DFT results

YTiGe (space group I4/mmm) by GGA-PBEsol → magnetic moment 0.44 μB/atom
As1 Ce2 Cl2 I1 (space group P4mm), under uniaxial strain of +3% in the [001] direction, other dimensions fixed by GGA-PBEsol → magnetic moment 0.30 μB/atom